First-principles data

Cu2P, (111) slab, t ≈ 12 Å, outermost Cu atoms replaced with Au
functional: DFT (LDA)
remark: doubtful
WF: 4.93 eV

Ti2As(001) slab [I4/mmm], film thickness 21.1 Å
functional: DFT-PBEsol
WF: 3.25 eV

Fe8Co2Si [C2/m], (100) surface, 20.6 Å film
functional: DFT-r2SCAN
WF: 4.39 eV

Pd2Au8Ag(001) slab [C2/m], film thickness 12.3 Å
functional: DFT-HSE06
WF: 4.84 eV

Au3Sn2Bi(010) slab [P2_1/m], film thickness 6.3 Å
functional: DFT-r2SCAN
WF: 4.49 eV

ZrCo2P2, (100) slab, slab thickness of about 7 Å, indexed in the ordered cell, Co atoms nearest the surface replaced with Ni
functional: DFT-r2SCAN
WF: 4.49 eV

Ti2Pt3Cu3(10-10) slab [R32], film thickness 4.0 Å
functional: HSE12s
WF: 4.25 eV

NbW(010) slab [Cmmm], film thickness 11.3 Å
functional: r2SCAN+rVV10
WF: 4.76 eV